- H-terminated Si(110) surface, one H atop each top Si atom, after I substitution of 9.6 H nm⁻², removal of one surface atom as SiI(g), cell area 1.25 nm²: r2SCAN+rVV10 (remark: not checked against measurements; a rebuilt layer, which a real surface needn't reach; an upper bound) removal energy (at the easiest site found, with any ligands taken from the surface) 4.84 eV
- H-terminated Ge(111) surface, one H atop each top Ge atom, after Cl substitution of 2.4 H nm⁻², removal of one surface atom as GeCl2(g), cell area 1.25 nm²: r2SCAN+rVV10 (remark: not checked against measurements; an upper bound) removal energy (at the easiest site found, with any ligands taken from the surface) 4.86 eV